Relaxed structures from a DFT study of Cu on Si's site at the Si core of the basal 90° Shockley partial in SiC (P63mc)

They can include metastable forms and reference structures, such as a clean host or a free molecule. Learned potentials proposed many of the starting structures, and made any amorphous part.

The defect in the dipole's cell (C448CuSi447, charge +2, net moment 1 μB), relaxed in r2SCAN:
896
Lattice="19.5304 -20.1947 -1.4829 17.7455 20.1947 1.5496 0 0 12.3107" pbc="T T T"
C 7.008 -2.976 -0.084
Si 5.329 -2.252 -0.1
C 19.088 -17.969 -0.021
Si 20.894 -17.346 -0.026
C 20.977 -15.452 -0.004
C 15.68 -15.421 0.005
Si 17.461 -14.797 0.004
Si 22.773 -14.83 -0.001
C 17.496 -12.906 0.02
C 22.812 -12.924 0.023
Si 15.737 -12.27 0.023
Si 21.04 -12.288 0.023
Si 26.388 -12.323 0.044
C 10.429 -10.41 0.028
C 15.736 -10.393 0.038
C 21.052 -10.391 0.039
C 26.398 -10.403 0.049
Si 13.964 -9.772 0.037
Si 19.273 -9.759 0.041
Si 24.618 -9.757 0.045
C 8.648 -7.947 0.006
Si 10.421 -7.35 0.039
C 31.8 -5.311 0.033
Si 6.933 -4.848 -0.032
Si 28.179 -4.614 0.042
C 33.7 -2.8 0.009
C 28.166 -2.643 0.026
Si 31.924 -2.152 0.001
C 13.943 -7.896 0.053
C 19.253 -7.862 0.057
C 24.615 -7.837 0.056
C 29.971 -7.834 0.05
Si 15.698 -7.255 0.06
Si 21.024 -7.233 0.059
Si 26.397 -7.197 0.058
C 10.413 -5.503 0.062
C 15.648 -5.372 0.081
C 20.975 -5.338 0.075
C 26.383 -5.27 0.066
Si 12.14 -4.814 0.083
Si 17.396 -4.726 0.082
Si 22.743 -4.7 0.078
C 12.086 -2.93 0.129
C 17.286 -2.833 0.101
C 22.641 -2.798 0.099
Si 15.487 -2.217 0.116
Si 20.806 -2.191 0.098
Si 26.268 -2.136 0.082
C 15.267 -0.332 0.142
C 20.61 -0.303 0.114
C 25.99 -0.23 0.133
Si 18.785 0.325 0.113
Si 24.067 0.398 0.103
Si 10.321 -2.405 0.156
Si 13.434 0.279 0.192
C 9.898 -0.572 0.452
C 8.309 -0.557 1.101
Si 7.889 -2.389 1.442
C 2.921 -0.317 1.42
Si 4.754 0.292 1.37
C 4.933 2.183 1.434
Si 6.776 2.765 1.439
Si 18.242 -17.329 1.523
C 23.653 -15.473 1.534
C 18.323 -15.44 1.539
Si 14.836 -14.768 1.548
Si 20.109 -14.811 1.539
Si 7.766 -7.344 1.538
C 7.778 -5.49 1.522
C 4.43 -2.873 1.45
Si 2.706 -2.212 1.456
Si 34.652 -2.185 1.54
C 34.845 -0.289 1.51
Si 36.666 0.335 1.514
Si 31.363 0.417 1.503
C 31.56 2.287 1.543
Si 33.353 2.891 1.54
C 6.818 4.673 1.494
Si 10.43 10.427 1.542
C 15.797 12.312 1.533
C 21.099 12.286 1.535
Si 17.582 12.934 1.53
Si 22.87 12.892 1.536
Si 12.237 12.97 1.53
C 17.637 14.828 1.511
C 22.906 14.767 1.513
Si 14.086 15.489 1.511
Si 19.43 15.454 1.505
C 19.543 17.352 1.476
Si 17.799 17.997 1.481
C 14.854 -12.891 1.56
C 20.149 -12.913 1.559
C 25.486 -12.95 1.576
Si 13.093 -12.26 1.562
Si 18.383 -12.28 1.561
Si 23.711 -12.3 1.567
C 13.088 -10.399 1.573
C 18.389 -10.392 1.577
C 23.724 -10.393 1.581
Si 11.314 -9.797 1.57
Si 16.615 -9.76 1.579
Si 21.943 -9.758 1.581
Si 27.291 -9.76 1.591
C 11.303 -7.939 1.578
C 16.59 -7.872 1.596
C 21.931 -7.851 1.595
C 27.295 -7.829 1.595
Si 13.055 -7.291 1.593
Si 18.354 -7.241 1.599
Si 23.709 -7.217 1.598
Si 29.08 -7.193 1.59
C 13.021 -5.42 1.618
C 18.301 -5.353 1.616
C 23.675 -5.31 1.611
C 29.092 -5.257 1.582
Si 9.542 -4.913 1.602
Si 14.755 -4.749 1.624
Si 20.058 -4.715 1.617
Si 25.455 -4.661 1.613
Si 30.916 -4.671 1.573
C 19.947 -2.82 1.633
C 30.975 -2.754 1.554
C 25.389 -2.739 1.635
Si 18.133 -2.202 1.64
Si 23.521 -2.171 1.635
Si 29.175 -2.1 1.563
C 29.462 -0.222 1.574
Si 21.455 0.346 1.645
C 10.513 2.085 1.647
C 15.949 2.202 1.641
C 21.275 2.231 1.623
C 26.451 2.383 1.614
Si 12.308 2.768 1.643
Si 17.709 2.839 1.627
Si 23.001 2.891 1.617
Si 28.182 3.028 1.555
C 12.24 4.67 1.601
C 17.622 4.726 1.601
C 22.934 4.764 1.595
C 28.18 4.871 1.573
Si 8.627 5.282 1.56
Si 14.023 5.33 1.598
Si 19.382 5.369 1.595
Si 24.672 5.437 1.587
Si 29.949 5.463 1.559
C 8.636 7.214 1.554
C 13.994 7.238 1.575
C 19.343 7.259 1.577
C 24.649 7.301 1.575
C 29.954 7.325 1.572
Si 12.205 7.859 1.568
Si 17.559 7.881 1.574
Si 22.871 7.9 1.574
Si 28.182 7.933 1.571
C 12.207 9.774 1.55
C 17.551 9.772 1.556
C 22.858 9.769 1.561
Si 15.776 10.408 1.551
Si 21.089 10.401 1.554
Si 26.398 10.388 1.566
C 9.557 -3.084 1.666
C 14.657 -2.857 1.653
Si 12.87 -2.258 1.677
C 17.94 -0.316 1.652
C 23.322 -0.276 1.66
Si 16.117 0.31 1.671
Si 26.603 0.579 1.654
C 12.584 -0.376 1.758
Si 10.708 0.186 1.891
Si 7.49 0.207 2.749
C 5.614 -0.359 2.881
Si 6.933 -4.848 3.046
C 7.008 -2.976 2.994
Si 5.328 -2.252 2.977
C 32.214 -0.26 3.028
Si 2.064 0.322 2.968
C 7.684 2.104 2.969
C 2.232 2.213 2.99
Si 4.051 2.825 2.981
Si 5.928 5.328 3.035
C 20.285 14.81 3.048
Si 22.067 15.425 3.043
Si 16.772 15.467 3.046
C 16.877 17.367 3.024
C 19.095 -17.969 3.059
Si 20.898 -17.345 3.053
C 20.979 -15.451 3.074
C 15.688 -15.419 3.082
Si 17.465 -14.795 3.082
Si 22.774 -14.829 3.077
C 17.498 -12.904 3.098
C 22.813 -12.923 3.101
Si 15.738 -12.269 3.101
Si 21.041 -12.287 3.101
Si 26.388 -12.322 3.122
C 10.429 -10.406 3.106
C 15.736 -10.392 3.115
C 21.052 -10.391 3.117
C 26.398 -10.403 3.127
Si 13.965 -9.771 3.115
Si 19.274 -9.759 3.119
Si 24.619 -9.756 3.123
C 8.648 -7.946 3.084
C 13.943 -7.895 3.13
C 19.253 -7.861 3.135
C 24.616 -7.836 3.134
C 29.973 -7.835 3.13
Si 10.421 -7.35 3.117
Si 15.698 -7.254 3.137
Si 21.025 -7.232 3.137
Si 26.399 -7.195 3.136
C 10.413 -5.503 3.14
C 26.388 -5.268 3.144
C 31.808 -5.32 3.111
Si 28.188 -4.619 3.126
C 33.723 -2.81 3.087
C 28.191 -2.656 3.116
Si 31.959 -2.158 3.081
Si 34.03 0.354 3.051
Si 29.076 0.586 3.093
C 34.194 2.242 3.073
C 28.986 2.389 3.113
Si 9.546 2.69 3.138
Si 30.783 2.965 3.094
C 9.529 4.624 3.117
C 14.941 4.709 3.142
C 20.285 4.739 3.136
C 25.558 4.833 3.128
C 30.804 4.822 3.1
Si 11.322 5.293 3.13
Si 16.713 5.354 3.136
Si 22.034 5.389 3.132
Si 27.304 5.486 3.111
C 11.312 7.217 3.108
C 16.674 7.252 3.115
C 22.001 7.27 3.115
C 27.297 7.337 3.11
Si 9.531 7.857 3.093
Si 14.886 7.871 3.111
Si 20.221 7.888 3.112
Si 25.521 7.924 3.112
C 9.537 9.782 3.082
C 14.882 9.772 3.092
C 20.208 9.77 3.096
C 25.511 9.779 3.105
Si 13.105 10.412 3.086
Si 18.438 10.406 3.091
Si 23.737 10.393 3.097
C 13.123 12.328 3.071
C 18.455 12.302 3.072
C 23.738 12.263 3.08
Si 14.917 12.944 3.068
Si 20.232 12.921 3.07
C 14.966 14.845 3.051
C 15.648 -5.372 3.158
C 20.976 -5.337 3.152
Si 12.14 -4.814 3.161
Si 17.396 -4.726 3.159
Si 22.744 -4.697 3.153
C 12.086 -2.93 3.207
C 17.286 -2.833 3.178
C 22.643 -2.796 3.166
Si 10.32 -2.405 3.233
Si 15.486 -2.217 3.193
Si 20.809 -2.191 3.169
Si 26.308 -2.117 3.174
C 15.267 -0.333 3.219
C 20.619 -0.304 3.178
Si 18.79 0.325 3.183
Si 24.118 0.412 3.203
C 13.252 2.171 3.194
C 18.622 2.216 3.166
C 23.894 2.273 3.161
Si 15.026 2.818 3.175
Si 20.368 2.856 3.158
Si 25.588 2.984 3.173
C 26.143 -0.202 3.257
Si 13.434 0.279 3.27
C 9.898 -0.572 3.53
C 8.309 -0.557 4.178
Si 4.752 0.293 4.448
C 4.43 -2.873 4.529
Si 7.888 -2.389 4.52
Si 2.705 -2.212 4.535
C 2.918 -0.317 4.499
C 4.932 2.183 4.512
Si 6.776 2.765 4.517
C 17.989 19.893 4.534
Si 18.246 -17.329 4.603
C 23.653 -15.473 4.612
C 18.325 -15.439 4.617
Si 14.838 -14.765 4.624
Si 20.11 -14.811 4.617
C 14.857 -12.887 4.637
C 20.149 -12.912 4.636
Si 13.095 -12.259 4.64
Si 18.384 -12.279 4.639
Si 23.711 -12.3 4.645
Si 11.314 -9.796 4.648
Si 7.766 -7.344 4.616
C 7.778 -5.49 4.599
C 31.004 -2.772 4.634
Si 34.663 -2.188 4.621
Si 29.225 -2.094 4.627
C 34.866 -0.29 4.595
C 29.679 -0.22 4.56
Si 36.677 0.335 4.596
Si 31.472 0.39 4.593
C 31.59 2.279 4.618
Si 33.371 2.892 4.619
C 6.818 4.673 4.572
C 28.18 4.886 4.642
Si 8.626 5.282 4.638
Si 29.95 5.47 4.643
C 8.636 7.214 4.631
C 29.954 7.331 4.649
Si 12.206 7.859 4.645
C 12.208 9.774 4.628
C 17.551 9.772 4.633
C 22.857 9.771 4.638
Si 10.431 10.427 4.621
Si 15.776 10.407 4.628
Si 21.088 10.402 4.632
Si 26.397 10.39 4.644
C 15.797 12.311 4.61
C 21.098 12.287 4.613
Si 17.582 12.933 4.607
Si 22.869 12.892 4.613
Si 12.241 12.966 4.608
C 17.638 14.827 4.588
C 22.905 14.767 4.591
Si 14.095 15.482 4.59
Si 19.43 15.454 4.582
C 19.544 17.352 4.552
Si 17.801 17.996 4.557
C 25.486 -12.95 4.654
C 13.089 -10.398 4.651
C 18.389 -10.391 4.655
C 23.724 -10.393 4.659
Si 16.615 -9.76 4.657
Si 21.943 -9.757 4.659
Si 27.291 -9.759 4.669
C 11.303 -7.939 4.656
C 16.59 -7.871 4.673
C 21.931 -7.85 4.673
C 27.296 -7.828 4.673
Si 13.055 -7.291 4.671
Si 18.354 -7.241 4.676
Si 23.709 -7.216 4.675
Si 29.082 -7.192 4.67
C 13.021 -5.42 4.696
C 18.301 -5.352 4.694
C 23.673 -5.309 4.687
C 29.098 -5.256 4.664
Si 9.542 -4.913 4.68
Si 14.755 -4.749 4.702
Si 20.059 -4.714 4.693
Si 25.453 -4.654 4.686
Si 30.929 -4.678 4.653
C 9.557 -3.084 4.744
C 14.657 -2.857 4.731
C 19.948 -2.819 4.707
C 25.38 -2.736 4.697
Si 18.135 -2.201 4.715
Si 23.516 -2.166 4.703
C 17.943 -0.315 4.724
C 23.303 -0.276 4.72
Si 16.118 0.31 4.746
Si 21.455 0.346 4.711
C 10.514 2.085 4.725
C 15.95 2.202 4.717
C 21.267 2.231 4.697
C 26.439 2.4 4.713
Si 12.308 2.768 4.721
Si 17.709 2.839 4.703
Si 22.993 2.888 4.703
Si 28.163 3.054 4.666
C 12.24 4.67 4.678
C 17.622 4.726 4.678
C 22.93 4.765 4.673
Si 14.024 5.33 4.675
Si 19.383 5.368 4.672
Si 24.665 5.444 4.666
C 13.995 7.238 4.653
C 19.344 7.259 4.654
C 24.646 7.307 4.652
Si 17.56 7.881 4.651
Si 22.869 7.903 4.651
Si 28.181 7.937 4.65
Si 12.87 -2.258 4.754
C 12.584 -0.376 4.836
Si 10.708 0.186 4.968
Si 26.69 0.572 4.951
Si 7.49 0.207 5.826
C 5.613 -0.359 5.958
Si 2.062 0.322 6.05
Si 28.848 0.57 5.994
C 7.684 2.104 6.046
C 19.091 -17.969 6.141
Si 20.895 -17.345 6.133
Si 6.932 -4.848 6.124
C 7.008 -2.976 6.072
Si 5.328 -2.252 6.055
C 32.257 -0.271 6.126
Si 34.047 0.352 6.141
C 2.231 2.213 6.07
Si 4.051 2.825 6.06
Si 5.928 5.328 6.113
C 18.455 12.302 6.15
Si 14.919 12.942 6.147
Si 20.232 12.922 6.148
C 14.971 14.841 6.13
C 20.284 14.811 6.126
Si 22.066 15.426 6.121
Si 16.775 15.465 6.125
C 16.885 17.364 6.103
C 20.978 -15.452 6.153
C 15.687 -15.421 6.158
Si 17.463 -14.797 6.159
Si 22.774 -14.829 6.156
C 17.498 -12.905 6.175
C 22.812 -12.924 6.179
Si 15.738 -12.269 6.179
Si 21.041 -12.287 6.179
Si 26.388 -12.322 6.2
C 10.429 -10.408 6.184
C 15.737 -10.392 6.193
C 21.052 -10.391 6.194
C 26.398 -10.403 6.204
Si 13.965 -9.771 6.194
Si 19.273 -9.759 6.197
Si 24.619 -9.756 6.201
C 8.648 -7.946 6.161
C 13.943 -7.895 6.208
C 19.253 -7.861 6.212
C 24.616 -7.835 6.212
C 29.974 -7.836 6.209
Si 10.421 -7.35 6.195
Si 15.699 -7.254 6.215
Si 21.024 -7.232 6.214
Si 26.399 -7.191 6.212
C 10.413 -5.503 6.217
C 15.649 -5.371 6.236
C 20.975 -5.337 6.228
C 26.384 -5.262 6.22
C 31.811 -5.324 6.193
Si 12.14 -4.814 6.239
Si 17.396 -4.725 6.236
Si 22.742 -4.697 6.229
Si 28.18 -4.599 6.196
C 22.639 -2.795 6.239
C 33.732 -2.816 6.167
C 28.172 -2.612 6.171
Si 20.807 -2.188 6.244
Si 31.972 -2.163 6.165
C 18.618 2.216 6.243
C 34.204 2.241 6.153
C 23.872 2.263 6.242
C 29.019 2.414 6.161
Si 9.546 2.69 6.216
Si 20.364 2.855 6.236
Si 25.561 2.994 6.237
Si 30.778 2.962 6.162
C 9.529 4.624 6.195
C 14.941 4.709 6.219
C 20.284 4.738 6.214
C 25.546 4.845 6.206
C 30.815 4.827 6.171
Si 11.322 5.293 6.208
Si 16.713 5.354 6.213
Si 22.032 5.39 6.21
Si 27.298 5.489 6.185
C 11.312 7.217 6.186
C 16.675 7.252 6.193
C 22 7.271 6.193
C 27.295 7.34 6.186
Si 9.531 7.857 6.171
Si 14.886 7.871 6.189
Si 20.22 7.888 6.19
Si 25.519 7.926 6.19
C 9.537 9.781 6.16
C 14.883 9.772 6.17
C 20.208 9.77 6.174
C 25.51 9.78 6.184
Si 13.105 10.411 6.165
Si 18.437 10.406 6.169
Si 23.736 10.394 6.175
C 13.125 12.326 6.15
C 23.738 12.264 6.157
C 12.086 -2.93 6.284
C 17.288 -2.832 6.254
Si 10.321 -2.405 6.311
Si 15.488 -2.217 6.27
Si 26.236 -2.09 6.254
C 15.269 -0.332 6.295
C 20.614 -0.302 6.25
Si 13.435 0.28 6.347
Si 18.789 0.326 6.257
Si 24.062 0.375 6.299
C 13.253 2.171 6.272
Si 15.026 2.818 6.252
C 25.844 -0.23 6.377
C 9.898 -0.572 6.608
C 8.309 -0.557 7.256
C 29.631 -0.209 7.504
Si 4.753 0.293 7.527
C 4.43 -2.873 7.607
Si 7.889 -2.389 7.597
Si 2.705 -2.212 7.614
C 2.919 -0.317 7.579
Si 31.408 0.387 7.634
C 4.932 2.183 7.59
Si 6.776 2.765 7.595
C 19.544 17.352 7.632
Si 17.801 17.996 7.639
C 17.987 19.893 7.621
Si 18.234 -17.331 7.682
C 23.652 -15.473 7.69
C 18.32 -15.441 7.695
Si 14.832 -14.769 7.698
Si 20.107 -14.812 7.695
C 14.856 -12.89 7.714
C 20.148 -12.913 7.714
C 25.486 -12.95 7.732
Si 13.093 -12.262 7.716
Si 18.383 -12.28 7.717
Si 23.711 -12.3 7.723
C 13.088 -10.4 7.729
C 18.388 -10.392 7.733
C 23.724 -10.393 7.736
Si 11.314 -9.798 7.726
Si 16.615 -9.76 7.735
Si 21.942 -9.758 7.737
Si 27.291 -9.759 7.746
C 11.303 -7.939 7.734
C 27.295 -7.827 7.749
Si 7.766 -7.344 7.694
Si 13.055 -7.292 7.749
Si 29.079 -7.188 7.744
C 7.778 -5.49 7.677
C 29.091 -5.249 7.734
Si 30.921 -4.672 7.728
C 30.989 -2.766 7.705
Si 34.657 -2.187 7.705
Si 29.206 -2.069 7.678
C 34.851 -0.29 7.695
Si 36.668 0.335 7.685
C 31.586 2.276 7.685
Si 33.361 2.888 7.693
Si 28.163 3.047 7.699
C 6.818 4.673 7.65
C 28.178 4.885 7.709
Si 8.626 5.282 7.716
Si 24.662 5.446 7.744
Si 29.95 5.467 7.711
C 8.636 7.214 7.709
C 13.995 7.238 7.731
C 19.344 7.259 7.732
C 24.645 7.309 7.732
C 29.954 7.33 7.724
Si 12.206 7.859 7.723
Si 17.56 7.881 7.729
Si 22.869 7.903 7.73
Si 28.182 7.935 7.727
C 12.208 9.774 7.706
C 17.551 9.772 7.711
C 22.856 9.771 7.716
Si 10.431 10.426 7.699
Si 15.776 10.407 7.707
Si 21.087 10.402 7.71
Si 26.397 10.389 7.722
C 15.797 12.311 7.69
C 21.098 12.287 7.69
Si 17.582 12.933 7.686
Si 22.869 12.892 7.691
Si 12.242 12.964 7.688
C 17.638 14.827 7.668
C 22.905 14.767 7.669
Si 14.099 15.479 7.669
Si 19.43 15.454 7.661
C 16.59 -7.871 7.751
C 21.928 -7.852 7.751
Si 18.354 -7.241 7.754
Si 23.705 -7.218 7.752
C 13.022 -5.42 7.773
C 18.301 -5.352 7.771
C 23.666 -5.314 7.764
Si 9.542 -4.913 7.758
Si 14.755 -4.748 7.78
Si 20.059 -4.714 7.771
Si 25.444 -4.662 7.764
C 9.557 -3.084 7.822
C 14.658 -2.856 7.808
C 19.949 -2.817 7.785
C 25.352 -2.756 7.782
Si 12.871 -2.258 7.832
Si 18.135 -2.2 7.793
Si 23.492 -2.165 7.787
C 17.943 -0.314 7.803
C 23.23 -0.281 7.819
Si 16.119 0.311 7.824
Si 21.427 0.342 7.802
C 10.514 2.085 7.803
C 15.949 2.202 7.795
C 21.257 2.231 7.78
C 26.426 2.405 7.761
Si 12.309 2.768 7.798
Si 17.708 2.838 7.781
Si 22.985 2.886 7.773
C 12.241 4.67 7.756
C 17.622 4.726 7.756
C 22.926 4.765 7.752
Si 14.024 5.33 7.753
Si 19.382 5.368 7.75
C 12.585 -0.376 7.913
Si 26.619 0.557 7.933
Si 10.708 0.186 8.046
Si 7.491 0.207 8.904
Si 28.793 0.558 8.934
C 5.614 -0.359 9.036
C 7.008 -2.976 9.149
Si 5.329 -2.252 9.133
Si 2.062 0.322 9.129
C 7.684 2.104 9.124
C 2.231 2.212 9.149
Si 4.051 2.824 9.138
C 19.085 -17.97 9.217
Si 20.892 -17.346 9.21
C 20.976 -15.453 9.23
C 15.678 -15.423 9.236
Si 17.458 -14.799 9.236
Si 22.773 -14.83 9.233
C 8.648 -7.947 9.239
Si 6.933 -4.848 9.201
C 33.709 -2.804 9.245
C 28.145 -2.633 9.231
Si 31.937 -2.151 9.242
C 32.154 -0.255 9.22
Si 33.991 0.355 9.229
C 34.184 2.241 9.234
C 29.004 2.394 9.203
Si 30.761 2.955 9.219
C 30.808 4.822 9.243
Si 5.928 5.328 9.191
Si 9.531 7.857 9.249
C 9.537 9.782 9.237
C 14.883 9.772 9.249
Si 13.105 10.412 9.244
Si 18.437 10.406 9.247
C 13.125 12.327 9.23
C 18.455 12.302 9.228
C 23.738 12.263 9.235
Si 14.918 12.943 9.227
Si 20.232 12.922 9.226
C 14.969 14.842 9.212
C 20.284 14.81 9.204
Si 22.066 15.425 9.199
Si 16.773 15.466 9.205
C 16.881 17.366 9.184
C 17.496 -12.907 9.253
C 22.811 -12.924 9.256
Si 15.737 -12.27 9.255
Si 21.04 -12.288 9.256
Si 26.388 -12.322 9.277
C 10.429 -10.411 9.262
C 15.736 -10.393 9.27
C 21.051 -10.392 9.272
C 26.398 -10.403 9.281
Si 13.964 -9.772 9.271
Si 19.273 -9.76 9.274
Si 24.618 -9.757 9.278
C 13.943 -7.896 9.286
C 19.252 -7.862 9.29
C 24.613 -7.838 9.289
C 29.971 -7.833 9.284
Si 10.421 -7.35 9.272
Si 15.699 -7.254 9.293
Si 21.023 -7.233 9.292
Si 26.396 -7.196 9.29
C 10.413 -5.503 9.295
C 15.649 -5.371 9.314
C 20.973 -5.338 9.307
C 26.378 -5.272 9.296
C 31.803 -5.316 9.272
Si 12.14 -4.814 9.316
Si 17.397 -4.725 9.315
Si 22.74 -4.7 9.309
Si 28.17 -4.604 9.265
C 17.288 -2.832 9.333
C 22.633 -2.8 9.327
Si 15.488 -2.217 9.348
Si 20.801 -2.189 9.328
Si 26.227 -2.111 9.316
C 20.596 -0.303 9.342
Si 18.781 0.325 9.343
C 13.253 2.171 9.35
C 18.616 2.216 9.324
C 23.874 2.264 9.316
Si 9.546 2.69 9.293
Si 15.026 2.818 9.331
Si 20.361 2.856 9.315
Si 25.568 2.988 9.286
C 9.529 4.624 9.272
C 14.941 4.709 9.297
C 20.283 4.739 9.294
C 25.55 4.838 9.284
Si 11.322 5.293 9.286
Si 16.713 5.354 9.291
Si 22.031 5.39 9.288
Si 27.303 5.478 9.257
C 11.312 7.217 9.264
C 16.675 7.252 9.271
C 21.999 7.271 9.272
C 27.297 7.333 9.265
Si 14.886 7.871 9.267
Si 20.22 7.888 9.268
Si 25.521 7.923 9.269
C 20.208 9.77 9.252
C 25.512 9.779 9.262
Si 23.737 10.393 9.253
C 12.086 -2.93 9.362
Si 10.321 -2.405 9.389
C 15.27 -0.332 9.374
C 25.835 -0.238 9.418
Si 13.435 0.28 9.425
Si 24.035 0.378 9.36
C 9.899 -0.572 9.685
C 8.31 -0.557 10.333
C 29.371 -0.203 10.532
Si 4.754 0.292 10.604
C 4.431 -2.873 10.684
Si 7.889 -2.389 10.675
Si 2.706 -2.212 10.691
C 2.921 -0.318 10.655
Si 31.273 0.422 10.731
C 4.933 2.183 10.667
Si 6.776 2.765 10.673
C 6.818 4.673 10.728
C 17.638 14.828 10.746
C 22.906 14.767 10.746
Si 14.089 15.486 10.746
Si 19.43 15.454 10.739
C 19.543 17.352 10.711
Si 17.799 17.997 10.718
C 17.987 19.893 10.702
Si 18.231 -17.332 10.757
C 23.652 -15.473 10.767
C 18.318 -15.442 10.772
Si 14.832 -14.768 10.777
Si 20.106 -14.813 10.772
C 14.855 -12.89 10.792
C 20.147 -12.914 10.792
C 25.486 -12.95 10.809
Si 13.092 -12.264 10.794
Si 18.382 -12.281 10.794
Si 23.711 -12.301 10.8
C 13.088 -10.401 10.806
C 18.388 -10.393 10.81
C 23.724 -10.394 10.814
Si 11.314 -9.798 10.803
Si 16.615 -9.761 10.812
Si 21.942 -9.759 10.814
Si 27.29 -9.759 10.824
C 11.303 -7.94 10.811
C 16.59 -7.872 10.829
C 21.928 -7.853 10.828
C 27.294 -7.829 10.827
Si 7.766 -7.344 10.772
Si 13.055 -7.292 10.826
Si 18.354 -7.241 10.832
Si 23.706 -7.22 10.83
Si 29.077 -7.189 10.82
C 7.779 -5.491 10.755
C 18.3 -5.353 10.85
C 23.668 -5.315 10.844
C 29.083 -5.25 10.809
Si 9.542 -4.913 10.835
Si 25.446 -4.668 10.842
Si 30.906 -4.662 10.803
C 30.952 -2.742 10.782
Si 34.647 -2.184 10.778
Si 29.139 -2.074 10.752
C 34.834 -0.288 10.763
Si 36.659 0.335 10.758
C 31.548 2.287 10.767
C 26.449 2.375 10.821
Si 22.99 2.891 10.846
Si 33.34 2.886 10.77
Si 28.188 3.004 10.768
C 12.241 4.67 10.834
C 17.622 4.726 10.835
C 22.929 4.766 10.83
C 28.181 4.86 10.785
Si 8.626 5.282 10.793
Si 14.024 5.33 10.831
Si 19.382 5.369 10.829
Si 24.667 5.441 10.819
Si 29.949 5.458 10.786
C 8.635 7.214 10.787
C 13.994 7.238 10.808
C 19.343 7.259 10.81
C 24.647 7.304 10.811
C 29.954 7.323 10.802
Si 12.205 7.859 10.801
Si 17.559 7.881 10.807
Si 22.87 7.901 10.808
Si 28.182 7.931 10.804
C 12.207 9.774 10.784
C 17.551 9.772 10.789
C 22.858 9.77 10.794
Si 10.43 10.428 10.776
Si 15.776 10.407 10.785
Si 21.088 10.401 10.788
Si 26.398 10.388 10.8
C 15.797 12.311 10.768
C 21.098 12.286 10.768
Si 17.582 12.933 10.764
Si 22.87 12.892 10.769
Si 12.239 12.969 10.766
C 13.022 -5.42 10.851
Si 14.755 -4.749 10.857
Si 20.058 -4.715 10.851
C 9.557 -3.084 10.899
C 14.658 -2.856 10.886
C 19.948 -2.819 10.868
C 25.363 -2.757 10.864
Si 12.871 -2.258 10.91
Si 18.134 -2.201 10.874
Si 23.498 -2.171 10.868
C 17.939 -0.315 10.887
C 23.246 -0.282 10.9
Si 16.117 0.31 10.905
Si 21.428 0.342 10.883
Si 26.593 0.555 10.889
C 10.514 2.085 10.88
C 15.948 2.202 10.875
C 21.264 2.231 10.858
Si 12.308 2.768 10.876
Si 17.708 2.839 10.861
C 12.585 -0.376 10.991
Si 10.708 0.186 11.124
Si 7.491 0.207 11.982
C 5.615 -0.359 12.113
Si 2.063 0.321 12.202
Cu 28.708 0.476 12.227
C 7.684 2.104 12.201
C 2.231 2.212 12.224
Si 4.051 2.824 12.215
C 32.119 -0.254 12.269
Si 33.982 0.357 12.291
C 34.175 2.241 12.308
C 28.986 2.462 12.325
Si 30.749 2.957 12.312
C 30.806 4.827 12.328
Si 5.928 5.328 12.268
Si 27.314 5.469 12.335
C 11.312 7.217 12.341
C 16.674 7.252 12.348
C 22 7.27 12.349
C 27.3 7.325 12.342
Si 9.531 7.857 12.326
Si 14.886 7.871 12.344
Si 20.22 7.888 12.346
Si 25.524 7.92 12.346
C 9.536 9.782 12.315
C 14.882 9.772 12.326
C 20.208 9.77 12.329
C 25.513 9.776 12.339
Si 13.105 10.413 12.32
Si 18.438 10.406 12.324
Si 23.738 10.391 12.33
C 13.123 12.329 12.306
C 18.456 12.302 12.306
C 23.739 12.262 12.313
Si 14.917 12.945 12.303
Si 20.232 12.921 12.303
C 14.965 14.846 12.288
C 20.285 14.81 12.282
Si 22.067 15.425 12.277
Si 16.77 15.468 12.281
C 16.874 17.368 12.261
C 13.252 2.171 12.428
C 18.62 2.216 12.403
C 23.893 2.269 12.388
Si 9.546 2.69 12.371
Si 15.025 2.818 12.409
Si 20.366 2.856 12.393
Si 25.591 2.982 12.368
C 9.529 4.624 12.35
C 14.941 4.709 12.375
C 20.285 4.739 12.372
C 25.561 4.828 12.357
Si 11.322 5.293 12.363
Si 16.713 5.354 12.369
Si 22.033 5.39 12.365
C 17.988 19.892 13.771
